Task: estimate the GGA-PBEsol result for randomly placed Cu atoms on W sites in W (space group Im-3m) (defect-to-lattice-site ratio 12.0:100).
Answer: calculated density 18.6 g/cm3 and (V − V_perfect)/V_perfect at equal number of lattice sites (uncertainty ≥ 0.5 pp) -2.4 %

Q: What does HSE06 on r2SCAN geometries give for an O atom (bonded to 2 In and 1 Ga; 3.67 Å from the defect) at interstitial H (charge -1; as H on metal; nearest metals Ga at 1.5 Å, Ga at 2.7 Å, Ga at 2.8 Å, Ga at 3.2 Å and Zn at 3.3 Å) in low-density a-InGaZnO₄ (ρ = 5.53 g/cm³) (remark: such values missed their lab check; a learned potential made the glass; usually not the lowest form at this charge; includes a lasting rearrangement of the glass)?
A: The C_Q (e²qQ/h) of ¹⁷O is 4.11 MHz.

Task: estimate the r²SCAN result for Sc on Al's site next to Y on Al's site in wurtzite AlN (space group P63mc) (charge 0) (remark: such values missed their lab check).
Answer: N 1s binding energy shift relative to defect-free bulk in the initial-state approximation (single atom 1.4 Å from the defect centre) -0.46 eV, N 1s binding energy shift relative to defect-free bulk in the initial-state approximation (single atom 2.0 Å from the defect centre) 0.09 eV, N 1s ΔBE (initial state, defective minus perfect crystal, 2-atom average at 2.7 Å from the defect center) -0.49 eV, N 1s ΔBE (initial state, defective minus perfect crystal, 2-atom average at 3.1 Å from the defect center) -0.33 eV, N 1s binding energy shift relative to defect-free bulk in the initial-state approximation (single atom 3.6 Å from the defect centre) -0.28 eV and N 1s binding energy shift relative to defect-free bulk in the initial-state approximation (single atom 4.2 Å from the defect centre) 0.48 eV

Q: What does r2SCAN on r2SCAN+rVV10 geometries give for an F atom (bonded to C; one of 3 alike) of intact adsorbed CF3COOH on pristine p(2×2)-reconstructed Ge(100) with buckled dimers (surface concentration Γ = 0.78 nm⁻²)?
A: The ground-state Bader charge of F is -0.67 e, the Bader atomic charge q(F) in the core-hole final state, hole charge counted is 0.06 e, the screening electrons gained by the adsorbate with the core hole (Bader count, which overstates charge transfer) is 0.23 and the initial-state F 1s CLS range over like atoms (max − min) is 0.11 eV.

Task: estimate the HSE06-D3(BJ)//r2SCAN+rVV10 result for the etch step (*N)2SiF2 + H(g) → (*N)SiF2• + *NH (H• breaking the Si-N back bond, from the N side; once the site has reacted with 1 HF; the site also has a dative bond to *NH2) on (0001) surface of β-Si₃N₄ with 6.0 NH₂ nm⁻² and 6.0 NH nm⁻² (lateral cell area of 1.50 nm²) (remark: this method missed its lab check on barriers; semilocal DFT tends to lower or remove radicals' barriers).
Answer: activation energy Ea, referenced to the adsorbed state 0.61 eV and overall activation barrier (maximum energy increase from any state to a subsequent one) 0.61 eV

Q: What does HSE06 on r2SCAN geometries give for a Ga atom (bonded to 4 O; 2.90 Å from the defect) at interstitial H (charge -1; as a hydroxyl; nearest metals Ga at 2.5 Å, Zn at 2.6 Å, Zn at 2.6 Å, Zn at 2.9 Å and Ga at 2.9 Å) in amorphous In-Ga-Zn oxide (In:Ga:Zn = 1:1:4) (remark: such values missed their lab check; a learned potential made the glass; it may ionize in a larger cell; metals trap two of the electrons, and in HSE06 such forms are almost never as stable as charge +1)?
A: The ⁷¹Ga QCC (C_Q) is 9.0 MHz.

Task: estimate the RPBE//rev-vdW-DF2 result for the reaction Ru(cymene)(tmm)* → Ru(cymene)* + tmm* on Ru(0001) precovered with 7.5 O per nm² (1.59 nm² cell, cymene: p-cymene, tmm: trimethylenemethane) (remark: the clean surface's value is doubtful; only an estimate, as no saddle converged; it binds differently on the clean surface).
Answer: transition-state destabilization relative to the clean surface, both energies referenced to the gas (positive = less stable) -1.53 eV

Q: What does rev-vdW-DF2 give for the H-elimination step cyclo[C(CHCH₃)CHCHCHCH]* → cyclo[C(CCH₃)CHCHCHCH]* + H* on a CoSi₂(110) slab with Co/Si termination?
A: The dTS(C-H), breaking bond is 1.89 Å, the rigid-slab imaginary frequency at the first-order saddle point, given as a positive number is 524 cm⁻¹, the Bader charge on the adsorbate in the transition state (net) is -1.47 e and the zero-point energy contribution to the forward activation barrier is -0.17 eV.

Task: estimate the r2SCAN+rVV10 result for a surface Ge atom (bonded to Si and 2 Ge, and to Ru of the adsorbate; 0.4 Å below the adsorbate-free surface's top heavy atom) beside intact adsorbed RuCp2 on bare Si0.5Ge0.5(100), with buckled dimers (p(2×2)) (coverage 0.82 per nm²) (remark: one random arrangement of the alloy; partly dissociated, with a bond stretched by over 18%).
Answer: Ge-Si bond distance 2.42 Å, d_min(Ge–Ge) 2.42 Å, longest Ge–Ge bond length 2.54 Å and Ge–Ru(ads) bond length 2.57 Å

Task: estimate the TASK on r2SCAN geometries result for Se-doped β-Ga₂O₃ (C2/m, 1.11% of O sites substituted, 6.3×10²⁰ cm⁻³) (neutral dopants repeated periodically, site with 3 Ga neighbors of which 1 tetrahedral, r2SCAN lattice constants of the undoped host, SOC neglected) (remark: not checked against measurements).
Answer: computed energy gap of the pure host crystal 4.060 eV

Task: estimate the LAK on r2SCAN geometries result for an O atom (bonded to 3 Ga at 1.89 to 1.94 Å) in a-In-Ga-O (cation ratio In:Ga = 1:2) (non-defective cell, melt-quench realization 5) (remark: such values missed their lab check; a learned potential made the glass).
Answer: C_Q (e²qQ/h) of ¹⁷O 3.11 MHz

Task: estimate the r2SCAN+rVV10 result for the band of the rock of CH3 bonded to three Rh (2 modes per cell) at the reacting site after the step InMe3 → InMe2* + Me* on clean Rh(111) (lateral cell size 1.0 nm²) (remark: such values missed their lab check in r2SCAN+rVV10; the product may have lower forms).
Answer: mean harmonic wavenumber weighted by IR intensity 462 cm⁻¹ and harmonic wavenumber ν̃ of the deuterated analogue (D instead of H) 344 cm⁻¹